DFT results

Calculations on a gold-for-silicon substitution (AuSi) in 4H-silicon carbide (4H polytype, charge +1, spin 1, on the hexagonal site of Si, about Cs symmetry, nucleus: C with 3 Si at 1.86 Å and 1 Au at 2.14 Å, with the most spin) with PBEsol on HSE06 geometries (remark: the ground state is unsure) yield an A<sub>iso</sub>(¹³C) of 15.7 MHz, a ¹³C anisotropic hyperfine parameter b (A∥ = a + 2b) of 13.3 MHz and a Voronoi atomic spin population ρ of 0.317 electrons.